Within r2SCAN, Ga2La5Si [I4/mcm] is found to have a net magnetization of 0.05 μB per atom.